First-principles data

Calculations on monoclinic Mg2Sn2As3P (space group No. 5) with r2SCAN+rVV10 yield an enthalpy of formation of -0.40 eV per atom. With r²SCAN, we obtain for tetragonal MnIr2Cu (space group No. 129) an enthalpy of formation of -0.17 eV per atom. With r²SCAN, we obtain for rhombohedral KHfTi2N4 (space group No. 160) an enthalpy of formation of -1.55 eV per atom. Calculations on triclinic CaLa7Ta7SeO32 (space group No. 1) with r2SCANh yield an enthalpy of formation of -3.29 eV per atom. Calculations on triclinic Cu2V6O15 (space group No. 2) with r²SCAN yield an enthalpy of formation of -2.29 eV per atom. With HSE, we obtain for monoclinic K6Si2H5S4F (space group No. 5) an enthalpy of formation of -0.99 eV per atom. With HSE, we obtain for orthorhombic Zn2Ta2NF11 (space group No. 69) (ISPIN = 1) an enthalpy of formation of -2.81 eV per atom. Calculations on trigonal Zr6Sn2C5 (space group No. 164) with r²SCAN yield an enthalpy of formation of -0.88 eV per atom. With r²SCAN, we obtain for cubic Li3Cu12InTi4Te16 (space group No. 217) an enthalpy of formation of -0.47 eV per atom. Calculations on monoclinic NaLi2SrCaPN4 (space group No. 4) with HSE yield an enthalpy of formation of -0.79 eV per atom. Calculations on hexagonal TaAs (tantalum monoarsenide) (space group No. 194) with r²SCAN yield an enthalpy of formation of -0.20 eV per atom. Calculations on rhombohedral Cd11Zn12BO23N (space group No. 146) with B3LYP yield an enthalpy of formation of -1.33 eV per atom. Calculations on AlNbO3 (space group Cm) with r²SCAN yield an enthalpy of formation of -2.92 eV per atom. With r²SCAN, we obtain for trigonal Li2MnTe2 (space group No. 164) an enthalpy of formation of -0.88 eV per atom. Calculations on tetragonal TiRh2Cu (space group No. 131) with r²SCAN yield an enthalpy of formation of -0.57 eV per atom. Calculations on orthorhombic KSn2I4Cl (space group No. 63) with r²SCAN yield an enthalpy of formation of -0.90 eV per atom.